CaAuAs (space group P63mc) | PBEsol | elastic modulus C44 27.66 GPa | polycrystalline Poisson's ratio ν (Hill average) 0.276 | longitudinal sound velocity v_l (polycrystalline) 3.729 km/s | isotropic aggregate V_S 2.075 km/s | θ_D^el 246.2 K